formula & symmetry & method & remark & ratio of bulk modulus to shear modulus & longitudinal acoustic velocity [km/s] & transverse sound velocity [km/s] & average sound velocity [km/s] & Debye temperature (Θ$_{D}$) [K] & glass limit of κ$_{lat}$ [W/(m K)] \\
\hline
Gd3Ni2 & C2/m & r2SCAN & metallic, and in good metals electrons carry most of the heat & 2.92 & 3.11 & 1.51 & 1.69 & 177 & 0.42 \\